Calculations on the reaction Ni(dmap)2(g) → Ni(s) + Hdmap(g) + CH3N(CH3)CH2C(CH3)O(g) (Hdmap: 1-dimethylamino-2-propanol, dmap: 1-dimethylamino-2-propoxide) with CCSD(T) with measured sublimation enthalpies yield an enthalpy change of the reaction at 298 K of 0.69 eV.